{"compound": "trigonal zirconium nitride", "space_group": "P-3m1, no. 164", "system": "substitutional oxygen impurity at the nitrogen site, 1 in 18", "method": "DFT-PBEsol", "density of states within about 0.4 eV of the Fermi level [states/eV per atom]": 0.392}
{"compound": "Ba2Mg", "space_group": "I4/mcm", "method": "DFT-PBEsol", "density of states within about 0.4 eV of the Fermi level [states/eV per atom]": 1.489}